Computed values

At the PBE level, O substituting for N in BaCa2NSb (P4/mmm) (25% O) (remark: doubtful) shows a cell parameter along the c axis of 5.429 Å.
At the r2SCAN level, a Pb_Hf center (site 2 of 2) in ordered Hf₀.₄Zr₀.₄Ti₀.₂N (R3m) (1-in-8 replacement) (remark: doubtful) shows a cell parameter along the c axis of 39.06 Å.
At the HSE06@PBE level, a two-dimensional structure of ZrAsBr (P3m1) (3-layer slab) (remark: doubtful: differences from other cells or methods may come from unequal k-meshes, smearings or other settings) shows a computed minimum vertical band gap of 1.051 eV.
According to PBE, Ge₃C (P6₃mc) has a density of states within about 0.2 eV of the Fermi energy of 0.179 states/eV per atom.